DFT results

| Compound | Symmetry | System | Functional | Result |
|---|---|---|---|---|
| Co1 Sc1 Zn1 Zr1 | P4mm | shear strain of +1.5% between the [001] and [100] directions | PBEsol+SOC | mean density of states in a window of roughly ±0.2 eV centred on E_F 0.812 states/eV per atom; largest local magnetic moment (spin contribution) 0.800 Bohr magnetons; maximum on-site orbital magnetic moment (absolute value) 0.040 Bohr magnetons |
| C1 Ge4 Si3 | Pm | (100) in-plane biaxial strain of -2.4% | SCAN | mean density of states in a window of roughly ±0.2 eV centred on E_F 0.120 states/eV per atom |
| Ca3 Mg3 Zn2 | P-62m | - | PBEsol+D3 | mean density of states in a window of roughly ±0.2 eV centred on E_F 0.730 states/eV per atom |
| Cu1 Pd3 W2 | Pmm2 | lattice parameters set to W2PtPd3 values | WC | mean density of states in a window of roughly ±0.2 eV centred on E_F 0.588 states/eV per atom |
| molybdenum disilicide | P4/mmm | lattice parameters set to MoAl2 values | DFT-PBEsol | mean density of states in a window of roughly ±0.2 eV centred on E_F 0.617 states/eV per atom; orientationally averaged unscreened plasma frequency 7.275 eV; unscreened plasma energy in the basal plane 7.439 eV; c-axis Drude plasma frequency 6.936 eV; product of resistivity and electron mean free path, averaged over directions 7.478 10⁻¹⁶ Ω m²; ρλ perpendicular to the c-axis 7.252 10⁻¹⁶ Ω m² |
| Co1 N1 Zn3 | P4/mmm | uniaxial strain ∥ [001]: -1% | DFT (r2SCAN) | mean density of states in a window of roughly ±0.2 eV centred on E_F 0.259 states/eV per atom; spin polarisation of the electronic states near the Fermi level -12.27 %; largest local magnetic moment (spin contribution) 0.884 Bohr magnetons; total energy per atom referenced to zero strain 1.109 meV/atom; uniaxial stress (tension positive) -2.877 GPa |
| TiCuCoAl | F-43m | on the lattice of TiIrCoAl | WC | mean density of states in a window of roughly ±0.2 eV centred on E_F 0.922 states/eV per atom; mean Fermi speed 2.422 10⁵ m/s; largest local magnetic moment (spin contribution) 0.000 Bohr magnetons |
| Mn1 Ni3 S4 | P-43m | - | optB88-vdW+SOC | mean density of states in a window of roughly ±0.2 eV centred on E_F 0.521 states/eV per atom |
| Mo4 Nb2 W3 | P-3m1 | (0001) in-plane biaxial strain of -1% | DFT (r2SCAN) | mean density of states in a window of roughly ±0.2 eV centred on E_F 0.425 states/eV per atom; total energy per atom referenced to zero strain 4.121 meV/atom; half-trace of the in-plane stress tensor (compression negative) -4.029 GPa |
| Hf2 Mg1 N1 Sc1 | P4/mmm | - | r²SCAN+SOC | mean density of states in a window of roughly ±0.2 eV centred on E_F 0.469 states/eV per atom |
| Pd1 Pt3 Si2 | C222 | - | DFT (LDA) | mean density of states in a window of roughly ±0.2 eV centred on E_F 0.307 states/eV per atom |
| Cd5 Rb1 | P6/mmm | lattice parameters set to RbAu5 values | hybrid DFT (HSE06) | mean density of states in a window of roughly ±0.2 eV centred on E_F 0.386 states/eV per atom |
| Sc2 Si1 | P-62m | - | DFT (r2SCAN) | mean density of states in a window of roughly ±0.2 eV centred on E_F 1.121 states/eV per atom |
| Ba2CdIn | Fm-3m | - | r²SCAN+D4 | mean density of states in a window of roughly ±0.2 eV centred on E_F 0.796 states/eV per atom; mean Fermi speed 4.589 10⁵ m/s |
| Se1 Si2 | Cmcm | at a pressure of 2 GPa | DFT (LDA) | mean density of states in a window of roughly ±0.2 eV centred on E_F 0.045 states/eV per atom |
| C1 Cu1 Nb2 S2 | P3m1 | at a pressure of 5 GPa | LAK | mean density of states in a window of roughly ±0.2 eV centred on E_F 0.233 states/eV per atom |